Computed values

According to r2SCAN+rVV10+SOC, CaIr2Al7 [I4/mmm] has a volume per atom of 17.7 A^3/atom.

At the r2SCAN meta-GGA level, ordered PbGe0.4Sn0.6 [Imm2, #44] ((010) biaxial strain, ε = +1%) shows a volume per atom of 36.3 A^3/atom.